Q: What does MS0 give for Se replacing S (site 2 of 3) in Rb2Ag4S3 (space group C2/m) (substitution level 1/12) (remark: doubtful: it includes the strain energy of another functional's geometry)?
A: The ΔE_sub is -0.1 eV.